First-principles data

| Compound | Space group | Case | measured | Functional | Remark | Result |
|---|---|---|---|---|---|---|
| GeSi₅(010) slab | Imm2 | 11.7 Å thick hydrogen-passivated film | - | DFT (LDA) | - | theoretical direct band gap 0.904 eV |
| low cristobalite (O₂Si) | - | - | formation enthalpy = -907.6 kJ/mol, or -3.1357 eV/atom (α-cristobalite, 298.15 K) | DFT-PBE | doubtful: it includes the strain energy of another functional's geometry | formation enthalpy -2.79 eV/atom |
| NaLuO2 | I41/amd | - | - | MACE-MPA-0 (machine-learned potential) | - | atomic volume 13.0 Å^3/atom |
| L12 Fe₃Pt(111) slab | - | film 8.5 angstroms in thickness | - | DFT-PBE | - | WF 4.74 eV |
| OSSr₂(112̄0) slab | R3̄m | film 4.0 angstroms in thickness | - | DFT (LDA) | - | surface energy σ 0.79 J/m² |
| Co₂IrTa | P4/mmm | neutral Co-on-Ta antisite defect (Co_Ta), 32-atom cell, μi = μi(pure element) | - | DFT-PBEsol | - | formation energy E_f 2.69 eV |
| Al₂CoRu | P4/mmm | - | - | DFT-PBEsol | - | density of electronic states g(E) within roughly 0.2 eV on either side of the Fermi level 0.569 states/eV per atom; mean Fermi speed 3.838 10⁵ m/s; Hill shear modulus 117.4 GPa; aggregate Young's modulus Y (VRH) 295.4 GPa; elastic stiffness coefficient c11 321.0 GPa; elastic stiffness coefficient c12 135.8 GPa |
| ordered Y₂Mg₀.₅Zn₀.₅Se₄ | F4̄3m | - | - | DFT-r2SCAN | - | directionally averaged hole effective mass (harmonic mean) 0.476 m_0 |